First-principles data

surface reaction WOF₄(ad) → WOF₃(ad) + F(ad) on the Si termination of tetragonal WSi₂(112) in the presence of preadsorbed Si (14.5 atoms per nm²), 1.24 nm² cell / rev-vdW-DF2 (remark: the search may have missed a lower arrangement of the layer) / TS W···F distance (bond cleavage): 2.04 Å / transition-state imaginary-mode wavenumber with immobile slab atoms, sign dropped: 91 cm^-1 / Bader charge on the adsorbate in the transition state (net): -0.49 e / ZPVE correction to the forward barrier height: -0.02 eV